DFT results

Ir(001) bonded to O-terminated PtCoO2(01−11) | r2SCAN+rVV10 | W_sep 2.95 J/m² | Wad (capped at 2γ_metal) 2.95 J/m² | wetting angle 100 ° | interfacial spacing d 1.48 angstrom